First-principles data

According to r2SCAN+rVV10, the ligand transfer F* + Si(CH3)4 → CH3* + SiF(CH3)3, which hands CH3 to a top Ti atom (originally bonded to 4 O and 2 F) on (101) facet of anatase TiO$_{2}$, fluorinated with 10.3 F per nm² (1.16 nm² slab cell) has a zero-point energy contribution to the activation energy from the adsorbed state of -0.01 eV, a zero-point contribution to the energy of the transition state above the separated reactants of -0.01 eV, a ZPE correction to the adsorption energy before reaction of 0 eV and a ZPVE correction to ΔE$_{rxn}$ (separated products relative to separated reactants) of -0.04 eV.

At the r2SCAN+rVV10 level, a t-ZrO$_{2}$ (100) slab in vacuum (P42/nmc, 8 cation layers) (NH$_{3}$ adsorbed on both surfaces at 3 per 37 Å² each, indexed to lattice parameters 3.6, 3.6 and 5.2 Å) (remark: not checked against measurements; some molecules are loosely bound and turn easily; sensitive to the arrangement of H) shows an abs(E$_{vac}$(top face) − E$_{vac}$(bottom face)) of 0.02 eV.

At the B2GP-PLYP-D3(BJ)//ωB97X-D3(BJ) level, the gas-phase dissociative ionization e⁻ + SnCl2(OtBu) → SnCl2 + OtBu⁺ (rearranged) + 2 e⁻ (remark: not checked against measurements) shows a thermochemical threshold E$_{th}$(0 K) of 7.27 eV.

According to r²SCAN, an O atom (bonded to 1 In and 2 Ga; 3.88 Å from the defect) at interstitial H (charge -1; as a hydroxyl; nearest metals Ga at 2.5 Å, In at 2.6 Å, Ga at 2.7 Å, Ga at 3.0 Å and Ga at 3.1 Å) in amorphous ternary oxide containing indium and gallium in a mole ratio of 1 to 5 (remark: not checked against measurements; a learned potential made the glass; metals trap two of the electrons, and in HSE06 such forms are almost never as stable as charge +1; without the cell's charged background, about 0.2 eV higher per unit of positive charge; with the core hole its sign may differ) has an O 1s binding energy shift without final-state effects, relative to the O average in the defect-free film of -0.13 eV and an initial-state chemical shift of the O 1s XPS binding energy from the same atom's defect-free value of -0.02 eV.

According to DFT-LDA, ZrO$_{2}$ (polar orthorhombic, No. 29) doped with Lu and Ta on 12.5% and 12.5% of the cation sites respectively (σ = 0, single SQS configuration, Zr$_{24}$Lu$_{4}$Ta$_{4}$O$_{64}$) has a mean strain-clamped static permittivity, electronic plus ionic of 24.5, a static dielectric constant along the long a axis at fixed strain of 21.6, a clamped static relative permittivity along b of 27.1 and a static k value along the polar c axis at fixed strain of 24.9.

At the DD-RSH-CAM level, the Na$_\text{Al}$ defect in α-Al$_{2}$O$_{3}$ (space group R-3c) (remark: the host's gap may be too wide) shows a charge-state transition level (−/0) referenced to the VBM of 1.88 eV, a charge-state transition level (−/0) under the CBM of 8.10 eV, a charge-state transition level (2−/−) referenced to the VBM of 2.88 eV and a charge-state transition level (2−/−) under the CBM of 7.10 eV.

At the optB86b-vdW on r2SCAN geometries level, La diffusion via vacancies in Ir (space group Fm-3m) (occupying the Ir lattice site, associated with a missing Ir atom) (remark: not checked against measurements; may not be converged with the cell's size) shows a solute–vacancy binding energy (positive = attractive) of 0.99 eV.

At the r2SCAN + one-dimensional multiphonon theory with HSE06 coupling level, the Ir$_\text{Ga}$ defect in InGaZnO$_{4}$ (space group P2/m) (ordered cations, spin moment of 0 μB in the +2 charge state and 1 μB in the +1 charge state) (remark: a lower electronic state was found; from an extrapolated curve; other routes probably dominate; depends on where the coupling is taken; such values missed their lab check badly, and real capture can be far faster) shows a direct multiphonon electron capture cross-section at 300 K, charge state +2 of 3.5e-16 cm².

According to r2SCAN+rVV10, the short-circuited W(111)/Pca2_1-Hf$_{0.5}$Zr$_{0.5}$O$_{2}$(001)/W(111) heterostructure (8 cation planes thick, ordered alloy, bcc W strained to fit the film, abrupt single-domain model, polarization counted from cubic fluorite, planes counted from the interface that the polarization points away from) (remark: not checked against measurements; the electrode is strained by up to 6.7%) has an electronic density of states D(E$_{F}$) in cation layer 1 of 0.063 per eV per cation, an electronic density of states D(E$_{F}$) in cation layer 2 of 0.0028 per eV per cation, an electronic density of states D(E$_{F}$) in cation layer 3 of 0.00020 per eV per cation, an electronic density of states D(E$_{F}$) in cation layer 4 of 2e-05 per eV per cation, an electronic density of states D(E$_{F}$) in cation layer 5 of 5.6e-05 per eV per cation and an electronic density of states D(E$_{F}$) in cation layer 6 of 0.00088 per eV per cation.

According to B2GP-PLYP-D3(BJ)//ωB97X-D3(BJ), the gas-phase dissociative electron attachment e⁻ + V(SiH3)Cl3 → V(SiH3)Cl2 + Cl⁻ (remark: not checked against measurements; spin-contaminated) has a thermochemical threshold E$_{th}$(0 K) of -0.09 eV.

According to harmonic transition-state theory on r2SCAN+rVV10//rev-vdW-DF2, the reaction Ti(CH3)Cp2* → Ti(CH3)(Cp)* + (Cp)* on Si-terminated C54-TiSi2(111) (remark: the same calculation in rev-vdW-DF2 missed its lab check on barriers; the surface itself rearranges; a much lower path may exist; DFT didn't follow the whole path) has a log10 of the reverse rate constant in s⁻¹ at 300 °C, per site at unit coverages of 3.3.

According to r2SCAN+rVV10, the reaction Si-N + HF → Si-F + H-N of one molecule with one Si-N bond in amorphous SiOCN with 11% H (modelled as Si40O40N18C10H14) (at one 1.77 Å bond picked as typical, with the attacked Si bonded to 1 O, 2 N and 1 C, and the leaving N to 3 Si at angles of 107° and 122° to the bond) (remark: this method missed its lab check on reaction energies; the glass is a bond-switching model; the molecule splits at another bond first; the attacked bond doesn't fully break) has a ΔG$_{r}$ (T = 25 °C, p$_{i}$ = 1 bar for every gas) of 0.76 eV, a ΔG$_{r}$ (T = 400 °C, p$_{i}$ = 1 bar for every gas) of 1.37 eV and a ΔG$_{r}$ (T = 900 °C, p$_{i}$ = 1 bar for every gas) of 2.16 eV.

According to HSE06 on r2SCAN geometries, an O atom (bonded to 4 Zn; 2.57 Å from the defect) at an O vacancy (charge +2; the missing O was bonded to 4 Zn; nearest metals Zn at 2.4 Å, Zn at 2.5 Å, Zn at 2.5 Å, Zn at 2.6 Å and Zn at 2.8 Å) in amorphous ternary oxide containing indium and zinc in a mole ratio of 1 to 3 (remark: such values missed their lab check; a learned potential made the glass; the sign means little, as η is near 1) has a ¹⁷O QCC (C_Q) of 2.62 MHz.

According to ωB97M-V//r2SCAN+rVV10, atomic N adsorbed on α-cristobalite SiO2(101) with 4.9 F per nm² (surface coverage 0.61 /nm²) (remark: not checked against measurements; at best metastable, as a reacted form is lower in r2SCAN+rVV10; a bond of the surface opens) has a binding energy to the surface (negative if bound) of -0.13 eV and an E$_{ads}$ (vs. ½ N$_{2}$) of 4.88 eV.

According to r2SCAN+rVV10, the reaction H(g) + Cl* → HCl(g) (abstraction by a radical) at a surface Si atom on Si(111)-Cl surface (in-plane supercell area 1.15 nm²) has a ZPE contribution to the surface reaction barrier E$_{a}$, referenced to the adsorbed reactant of -0.01 eV, a zero-point vibrational contribution to the energy of the activated complex, relative to the separated reactants of 0.02 eV, a ZPE correction to the adsorption energy of the unreacted adsorbed state of 0.02 eV and a ZPE(separated products) − ZPE(separated reactants) of 0.14 eV.

At the harmonic transition-state theory on optB88-vdW//rev-vdW-DF2 level, the reaction Ru(dmpd)* → Ru* + dmpd* on Ru(0001) (dmpd: 2,4-dimethylpentadienyl) (remark: the same calculation in rev-vdW-DF2 missed its lab check on barriers; the barrier may be too low, as DFT didn't follow the whole path) shows a log10 k$_{fwd}$ (s⁻¹) at 200 °C of 3.7, a log10 k$_{fwd}$ (s⁻¹) at 300 °C of 5.1, a log10 k$_{fwd}$ (s⁻¹) at 400 °C of 6.1 and a log10 of the reverse rate constant in s⁻¹ at 300 °C, per site at unit coverages of 3.1.

According to harmonic transition-state theory on optB88-vdW//rev-vdW-DF2, SiClI$_{2}$_ad → SiI$_{2}$_ad + Cl_ad on PtSi (011) (Si-terminated, axes b < a < c) (remark: the same calculation in rev-vdW-DF2 missed its lab check on barriers; a bond is so stretched that an adsorbate may be little more than its pieces; an earlier saddle may be higher; further bonds break past the saddle) has a log10 k$_{fwd}$ (s⁻¹) at 200 °C of 12.1, a log10 k$_{fwd}$ (s⁻¹) at 300 °C of 12.2 and a log10 k$_{fwd}$ (s⁻¹) at 400 °C of 12.3.

According to rev-vdW-DF2, SiH$_{4}$* on Br-precovered Mo(110), 6.2 Br nm⁻² (slab cell with a surface area of 1.12 nm²) (remark: an adsorbed state may be short-lived; it may split as it lands) has a shortest Si–Mo bond length between adsorbate and surface of 2.48 Å, a shortest H–Mo bond length between adsorbate and surface of 1.81 Å and a longest intra-adsorbate Si-H bond length of 1.77 Å.

At the r2SCAN+rVV10 level, the reaction Hf-O + H2O → Hf-OH + H-O of one molecule with one Hf-O bond in a-HfAl$_{2}$O$_{5}$ (at one 3.89 Å bond picked for a low transition state and for a low product, with the attacked Hf bonded to 6 O, and the leaving O to 1 Al and 2 Hf at angles of 64°, 67° and 134° to the bond) (remark: this method missed its lab check on reaction energies; a learned potential made the glass; other bonds change too; the search is unsure in glasses with a metal; the molecule falls apart with next to no barrier; the attacked bond doesn't fully break; counted from a lower form of the glass) shows a ΔG$_{r}$ (T = 25 °C, p$_{i}$ = 1 bar for every gas) of -0.92 eV, a ΔG$_{r}$ (T = 400 °C, p$_{i}$ = 1 bar for every gas) of -0.26 eV and a ΔG$_{r}$ (T = 900 °C, p$_{i}$ = 1 bar for every gas) of 0.57 eV.

According to r2SCAN+rVV10//rev-vdW-DF2, the reaction IrCl(CO)2* → Ir(CO)2* + Cl* on Si-terminated IrSi(011) (axes b < a < c) (remark: this method puts whole depositions too far uphill) has a reaction energy relative to isolated adsorbed species, without coadsorbate interactions of -0.76 eV.

According to CCSD(T)//ωB97X-D3(BJ), the gas-phase ion-pair formation e⁻ + Al(NH2) → Al⁺ + NH2⁻ + e⁻ (remark: not checked against measurements) has a thermochemical threshold E$_{th}$(0 K) of 9.61 eV.

According to LAK, O interstitial in a TaN(001)/amorphous HfO$_{2}$/TaN(001) stack (N = 8.0×10¹³ cm⁻², 1.9 Å from the electrode's outermost plane at interface 2) (remark: one site in one model; includes a wider rearrangement of the stack; only its sign was checked against measurements) has a change in electron barrier height, ΔΦ$_{B}$,n (positive = higher EWF) of -0.13 eV.

According to RPBE + Boltzmann transport, ordered PtCd$_{0.5}$Zn$_{0.5}$ (space group P4/mmm) (remark: the same calculation in r2SCAN missed its lab check) has a ρ$_{a}$(673 K), phonon-limited of 10.7 μΩ-cm, a ρ$_{ph}$ along the c axis at 673 K of 7.18 μΩ-cm and an orientationally averaged phonon-limited resistivity at 673 K of 9.18 μΩ-cm.

According to HSE, a-Al$_{2}$O$_{3}$ sandwiched between two Mo(110) electrodes (interface no. 2) (remark: one small model of the interface; this method failed its lab check) has an oxide conduction band minimum relative to the Fermi level of 1.73 eV.